compound	symmetry	method	formation energy [eV per atom]
monoclinic zinc metaborate	#15	r2SCAN	-2.29
BaIrSn	P4/nmm	r2SCAN+rVV10	-0.51